First-principles data

orthorhombic Pb2SnPd6Ca3 (Immm) by DFT (PBEsol) → volumetric mass density 9.347 g/cm³, mean NN distance 2.846 Å, a-axis lattice constant 4.756 Å, lattice parameter b 6.768 Å, c-axis length 14.26 Å, average distance from Sn to its 6 nearest neighbors 2.799 Å